Crystal; Space group; Theory; Result
Nb2FeIr5; Amm2; r²SCAN; "shortest Fe–Ir distance 2.69 Å; Ir–Ir nearest-neighbor distance 2.69 Å; shortest Nb–Ir distance 2.73 Å"
Ag₃PtCl₆F₂; C2/m; r²SCAN; "shortest Ag–F distance 2.10 Å; shortest Pt–Cl distance 2.32 Å"
KAu₅; P6/mmm; r²SCAN; "Au–Au nearest-neighbor distance 2.79 Å; shortest K–Au distance 3.31 Å"
RbMgRuCl₆; P312; r2SCAN+rVV10; "shortest Ru–Cl distance 2.37 Å; shortest Mg–Cl distance 2.49 Å; shortest Rb–Cl distance 3.23 Å"
RbLi₂Br₂Cl; Cmcm; r2SCAN+rVV10; "shortest Li–Cl distance 2.37 Å; shortest Li–Br distance 2.43 Å; shortest Rb–Br distance 3.58 Å"
CuFe5(PO4)6; R3; r2SCAN+U; "shortest P–O distance 1.51 Å; shortest Fe–O distance 1.89 Å; shortest Cu–O distance 1.91 Å"
Ba₂Rh₅Ge₄; Fmmm; r²SCAN; "shortest Rh–Ge distance 2.45 Å; shortest Ba–Ge distance 3.41 Å"
Cs3NbTeS3; R3m; r2SCAN+rVV10; "shortest Nb–S distance 2.27 Å; shortest Nb–Te distance 2.68 Å; shortest Cs–S distance 3.53 Å"
FePd2Pt3; Cmmm; r²SCAN; "shortest Fe–Pt distance 2.65 Å; shortest Pd–Pt distance 2.69 Å; Pd–Pd nearest-neighbor distance 2.73 Å"
brownmillerite Sr₂ScGaO₅; -; r²SCAN; "shortest Ga–O distance 1.82 Å; shortest Sc–O distance 2.06 Å; shortest Sr–O distance 2.50 Å"
K2VBr5; C2; r2SCAN+U+rVV10; "shortest V–Br distance 2.40 Å; shortest K–Br distance 3.22 Å"
BaPt₂Sn; Pnma; r²SCAN; "shortest Pt–Sn distance 2.63 Å; shortest Ba–Pt distance 3.34 Å"
TiNb2Mo; P4/mmm; r²SCAN; "shortest Nb–Mo distance 2.76 Å; shortest Ti–Nb distance 2.86 Å"
Ca₂PdAs₂; C2/m; r²SCAN; "shortest Pd–As distance 2.49 Å; shortest Ca–As distance 2.93 Å"
K3NaZn2F9; P-3m1; r²SCAN; "shortest Zn–F distance 1.93 Å; shortest Na–F distance 2.19 Å; shortest K–F distance 2.83 Å"
Ca2Cu6Sb5; I4/mmm; r²SCAN; "shortest Cu–Sb distance 2.59 Å; shortest Ca–Sb distance 3.37 Å"